[rev-vdW-DF2] Al–O bond scission of AlO* to Al* + O* over Mo(321): Al-O distance in the transition state (breaking bond) = 2.44 Å, magnitude of the transition state's imaginary frequency (rigid slab) = 21 cm-1, net Bader charge on the adsorbate in the transition state = -0.56 e, zero-point correction to the forward barrier = -0.02 eV
[rev-vdW-DF2] the reaction Al(CH3O)Cl2* → AlCl2* + CH3O* on Al-terminated Al3Ta(110): Al-O distance in the transition state (breaking bond) = 2.66 Å, magnitude of the transition state's imaginary frequency (rigid slab) = 172 cm-1, net Bader charge on the adsorbate in the transition state = -1.30 e, zero-point correction to the forward barrier = -0.03 eV